At the DFT-PBEsol level, Sc2AlHg [Fm-3m] shows a softest optical mode frequency at q = 0 (negative if unstable) of 111.0 cm^-1.
At the PET-OMAD-S (machine-learned potential) level, ordered WGe0.5Si1.5 [P4/mmm] (remark: without LO-TO splitting) shows a highest-frequency Γ mode without LO–TO splitting of 419 cm^-1.
At the DFT-PBEsol level, HfMo5 [P4/mmm] shows a ρ_0λ within the basal plane of 8.278 10⁻¹⁶ Ω m², a ρλ along the c-axis of 11.13 10⁻¹⁶ Ω m², a VRH Poisson's ratio of 0.303, a speed of sound (longitudinal, polycrystalline) of 5.809 km/s, a v_t (polycrystal) of 3.090 km/s and a Debye characteristic temperature from elastic data of 407.4 K.
At the LDA+SOC level, Zn2SbTe [Amm2] shows a computed electronic band gap of 0.0 eV.
According to DFT-HSE06, Rb4HCl2Br [P2/m] (-0.5% uniaxial strain along [100]) has a computed direct gap E_g,dir of 4.682 eV, a strain energy E_s of 0.045 meV/atom and a longitudinal stress in uniaxial tension (+) or compression (−) of -0.079 GPa.
According to DFT-r2SCAN, CaLa [P-6m2] has a DOS within ~0.2 eV of E_F of 1.526 states/eV per atom, a mean carrier speed at the Fermi energy of 2.484 10⁵ m/s, a free-carrier plasma energy averaged over all directions of 2.781 eV, an in-plane Drude plasma frequency of 2.308 eV, a Drude plasma frequency for light polarized along c of 3.541 eV and a ρ_0λ averaged over transport directions of 18.14 10⁻¹⁶ Ω m².
At the HSE12s level, copper(II) sulphide [Pmmn] shows a DOS within ~0.2 eV of E_F of 0.728 states/eV per atom and a mean carrier speed at the Fermi energy of 4.144 10⁵ m/s.
At the AM05 level, MgCu2Sn2 [C2/m] shows a softest optical mode frequency at q = 0 (negative if unstable) of 95.52 cm^-1.